Calculated properties

We ran PET-MAD corrected by r²SCAN, by classical dynamics on Na5WSbSe2S6 (space group Pm) and found that its activation energy for Na diffusion with 2% Na vacancies from MD with a DFT-corrected potential is 0.15 eV, its log₁₀ D*(Na) (value or upper bound, 600 K, 2% Na vacancies, MD with a DFT-corrected MLIP) is -5.20 cm²/s and its log₁₀ of the 600 K Na ionic conductivity σ (Na vacancy fraction 2%, may be an upper limit) is -0.25 log₁₀ of S/cm.